DFT results

Within PBEsol, tetragonal Sr2HfZrO6 (strontium hafnium zirconium oxide) (space group I4/m) is found to have a formation energy per atom of -3.5 eV per atom.
Within SevenNet-0 (machine-learned potential), monoclinic InAlO3 (indium aluminum oxide) (space group C2/m) is found to have a formation energy per atom of -2.2 eV per atom.
Within WC, tetragonal HfSi2N3 (space group I4/mmm) (remark: doubtful: it includes the strain energy of another functional's geometry) is found to have a formation energy per atom of -0.3 eV per atom.
Within MACE-MPA-0 (machine-learned potential), hexagonal Pt6SnGeSi (space group P-6) is found to have a formation energy per atom of -0.4 eV per atom.
Within PBEsol, wolframite-type GaTaO4 (space group P2/c) is found to have a formation energy per atom of -2.5 eV per atom.
B2 LiAu was studied in PET-MAD-S 1.6 (machine-learned potential), where its formation energy per atom equals -0.5 eV per atom.
Within PBE, rhombohedral ordered Sc0.8In0.2N (space group R-3m) is found to have a formation energy per atom of -1.4 eV per atom.
orthorhombic SnSi2O6 (space group C222) was studied in PBE (remark: doubtful: it includes the strain energy of another functional's geometry), where its formation energy per atom equals -2.3 eV per atom.